Computed values

| Formula | Symmetry | System | Method | Remark | Result |
|---|---|---|---|---|---|
| CrMo | Cmme, No. 67 | 2/2 superlattice | GGA-PBEsol | - | density 9.185 g/cm3; average nearest-neighbor distance 2.476 Å; cell length a 3.006 Å; lattice constant b 4.272 Å; lattice parameter c 8.331 Å; mean Cr–neighbor distance (8 nearest neighbors) 2.544 Å |
| Pd₂SnPtTe₄ | Pm, No. 6 | 1/1 superlattice | r²SCAN+rVV10 | - | D(E) averaged from about 0.4 eV below to about 0.4 eV above EF 0.488 states/eV per atom |
| ScInGaAlO₆ | R3, No. 146 | 2/2 superlattice | GGA-PBE | - | electron effective mass m* 0.34 m_0 |
| InBiPBr | - | freestanding sheet | PBE+D3 | doubtful | vacuum work function 4.9 eV |
| MnCrN2F2 | Cmmm | 1 + 1 superlattice | GGA-PBEsol | - | density 4.316 g/cm3; average nearest-neighbor distance 1.885 Å; cell length a 6.214 Å; lattice constant b 7.562 Å; lattice parameter c 2.832 Å; mean Cr–neighbor distance (6 nearest neighbors) 1.907 Å |
| Y₂MnNiCo₂ | Pmma, No. 51 | 1/1 superlattice | MACE-MPA-0 (machine-learned potential) | - | modulus of rigidity (Hill average) 36.09 GPa; VRH-averaged elastic modulus E 96.62 GPa; ν (Hill average) 0.338; speed of sound (longitudinal, polycrystalline) 4.543 km/s; vt (polycrystal) 2.245 km/s; ΘD (elastic) 298.9 K |
| Cd₃SSeTe | Cm, No. 8 | - | GGA-PBE | - | E_form -0.6 eV atom⁻¹ |
| LaCeCl₆ | P-6, No. 174 | - | GGA-PBE | - | highest spin moment of any atom 0.981 μ_B |
| Zn4S2TeSe | P-4m2 | 2 + 2 superlattice | GGA-PBE | - | electron effective mass m* 0.14 m_0 |
| TiPtSi₂ | Pmn2₁, No. 31 | - | optB88-vdW | - | D(E) averaged from about 0.4 eV below to about 0.4 eV above EF 0.417 states/eV per atom |
| ZrSSe | - | freestanding sheet, 2L, parallel, top-layer S over bottom-layer Zr | HSEsol | - | computed minimum direct band gap 1.857 eV |
| InBNSb | R3m, No. 160 | - | GGA-PBE | - | D(E) averaged from about 0.4 eV below to about 0.4 eV above EF 0.137 states/eV per atom |